Calculated properties

Task: estimate the PBEsol result for KLiCu2Cl4 (100) (space group I222) (12.7 Å thick film).
Answer: surface energy 0.4 J/m2

Q: What does optB88-vdW give for La3NTeSe (010) (space group P2_1/m) (4.2 Å thick film)?
A: The theoretical band gap is 0.0 eV.

Q: What does r2SCAN+SOC give for a neutral Zr-on-Sn antisite in a sheet of ZrSn2Se6 (36-atom cell, from the pure elements) (remark: doubtful: it includes the strain energy of another functional's geometry)?
A: The ΔE_f is -3.7 eV.

Q: What does HSE06 give for Cd substituting for Zn (site 4 of 4) in HgZn2SeTe2 (space group Pm) (12.5% Cd)?
A: The theoretical largest eigenvalue gap in the neighborhood of the Fermi level is 0.918 eV and the theoretical ε(lowest unoccupied) − ε(highest occupied) is 0.918 eV.

Task: estimate the r2SCAN result for Ni(Si) in chalcopyrite magnesium silicon phosphide (space group I-42d) (site fraction 1/16).
Answer: total spin magnetic moment of the cell 2 μ_B and max. atomic spin moment m_s 0.831 μ_B

Q: What does PBEsol give for FeCo2Ga4 (space group I4/mmm) (remark: doubtful: two programs disagree under PBEsol)?
A: The DOS within ~0.4 eV of E_F is 0.520 states/eV per atom.

Task: estimate the PBEsol result for TaPt2 (001) (space group Pnma) (8.5 Å thick film).
Answer: DOS within ~0.2 eV of E_F 0.509 states/eV per atom

Q: What does HSE06 give for Na2HgF4 (001) (space group C2/m) (15.3 Å thick film)?
A: The surface energy is 0.2 J/m2.

Q: What does PBEsol give for Ag2Cu3Al8 (110) (space group Cmmm) (6.8 Å thick film)?
A: The work function is 4.4 eV.

Task: estimate the PET-OMat-S (machine-learned potential) result for ordered MgAs0.5Sb1.5 (space group Cmc2_1).
Answer: volume per atom 33 A^3/atom

Q: What does PET-OMAD-S (machine-learned potential) give for Y2Rh2Zn (space group C2/c)?
A: The E_form is -0.7 eV atom⁻¹.

Task: estimate the HSE06 result for a thin (010)-oriented layer of LuYO4 (thickness t ≈ 7 Å (ordered-cell indices), Dy substitution at the outermost Lu sites).
Answer: conduction band minimum below the vacuum level 1.1 eV